First-principles data

AsLiSn (No. 166), neutral Sn vacancy, 24-atom host supercell, chemical potentials taken from the elemental phases; PBEsol (remark: doubtful); defect formation enthalpy ΔH_f 1.56 eV
Rh4PtAl5 (P4/mmm), neutral Al vacancy (site 3 of 3), 40-atom cell, from the pure elements; r²SCAN; defect formation enthalpy ΔH_f 2.70 eV
O4TaV (No. 119), neutral vanadium vacancy, 30-atom host supercell, chemical potentials taken from the elemental phases; SOGGA (remark: doubtful: it includes the strain energy of another functional's geometry); defect formation enthalpy ΔH_f 1.80 eV
strontium hafnate (No. 167), neutral Hf-on-Sr antisite defect, 40-atom host supercell, chemical potentials taken from the elemental phases; PET-OMat-S (machine-learned potential); defect formation enthalpy ΔH_f 4.56 eV
FePd3Au (C2/c), neutral Pd vacancy (next to 3 Au, 2 Fe and 7 Pd), 30-atom cell, from the pure elements; r²SCAN; defect formation enthalpy ΔH_f 1.33 eV
Li2MnSe4Sn (No. 82), neutral Se vacancy, 32-atom host supercell, chemical potentials taken from the elemental phases; MACE-MPA-0 (machine-learned potential); defect formation enthalpy ΔH_f 1.85 eV
Hf3S7SeTi (No. 8), neutral Se-on-S antisite defect (site 3 of 7), 36-atom host supercell, chemical potentials taken from the elemental phases; LDA (remark: doubtful: it includes the strain energy of another functional's geometry); defect formation enthalpy ΔH_f 0.60 eV
Cu4Ge3SnSr2 (No. 115), neutral Sr vacancy, 30-atom host supercell, chemical potentials taken from the elemental phases; PBEsol; defect formation enthalpy ΔH_f 3.73 eV
CdIn2SeTe3 (No. 1), neutral In-on-Se antisite defect, 35-atom host supercell, chemical potentials taken from the elemental phases; optB88-vdW (remark: doubtful: it includes the strain energy of another functional's geometry); defect formation enthalpy ΔH_f 2.18 eV
AgLa2Ni3Si4 (No. 115), neutral interstitial Ag, 30-atom host supercell, chemical potentials taken from the elemental phases; HSE06 (remark: doubtful: it includes the strain energy of another functional's geometry); defect formation enthalpy ΔH_f 1.73 eV
Ca2Pt3InGa4 (P-4m2), neutral Pt-on-Ga antisite (site 1 of 3), 30-atom cell, from the pure elements; PBEsol; defect formation enthalpy ΔH_f 0.88 eV
P2SrZn2 (No. 164), neutral Zn vacancy, 30-atom host supercell, chemical potentials taken from the elemental phases; PET-MAD-S 1.6 (machine-learned potential); defect formation enthalpy ΔH_f 2.53 eV
PdRhTi4 (No. 123), neutral Rh vacancy, 54-atom host supercell, chemical potentials taken from the elemental phases; r²SCAN; defect formation enthalpy ΔH_f 2.78 eV
Al4As2NP (No. 25), neutral As-on-Al antisite defect (next to 1 N), 32-atom host supercell, chemical potentials taken from the elemental phases; r²SCAN; defect formation enthalpy ΔH_f 2.66 eV
TiMo5Pt2 (P-4m2), neutral Ti vacancy, 32-atom cell, from the pure elements; HSE06 (remark: doubtful: it includes the strain energy of another functional's geometry); defect formation enthalpy ΔH_f 3.74 eV
In4NP3 (Pmm2), neutral In vacancy (next to 1 N), 32-atom cell, from the pure elements; r2SCAN+SOC; defect formation enthalpy ΔH_f 4.71 eV
Mo3Se6Te2W (No. 44), neutral Se vacancy (site 2 of 3), 24-atom host supercell, chemical potentials taken from the elemental phases; HSE06 (remark: doubtful: it includes the strain energy of another functional's geometry); defect formation enthalpy ΔH_f 3.39 eV
HfRh6Si4 (P-6m2), neutral Si vacancy (9-fold site), 33-atom cell, from the pure elements; PET-OMat-S (machine-learned potential); defect formation enthalpy ΔH_f 3.79 eV
CrMg2S8Y3 (No. 166), neutral interstitial H atom, 28-atom host supercell, chemical potentials taken from the elemental phases; PBEsol; defect formation enthalpy ΔH_f 0.72 eV
Cd6SSe4Te (No. 8), neutral Te-on-Se antisite defect (site 1 of 4), 36-atom host supercell, chemical potentials taken from the elemental phases; r²SCAN; defect formation enthalpy ΔH_f 0.54 eV
NiRhScZn (No. 216), neutral Zn-on-Sc antisite defect, 32-atom host supercell, chemical potentials taken from the elemental phases; PBEsol; defect formation enthalpy ΔH_f 0.83 eV
Hg4SSe3 (No. 25), neutral Hg vacancy (next to 1 S and 3 Se), 32-atom host supercell, chemical potentials taken from the elemental phases; HSE06 (remark: doubtful: it includes the strain energy of another functional's geometry); defect formation enthalpy ΔH_f 2.84 eV
K2TaSnO6 (Fm-3m), neutral K vacancy, 30-atom cell, from the pure elements; HSE06 (remark: doubtful: it includes the strain energy of another functional's geometry); defect formation enthalpy ΔH_f 5.59 eV
AuTi2 (No. 139), neutral interstitial H atom, 27-atom cell, Ti-rich growth conditions; r2SCAN+SOC (remark: doubtful: it includes the strain energy of another functional's geometry); defect formation enthalpy ΔH_f -0.56 eV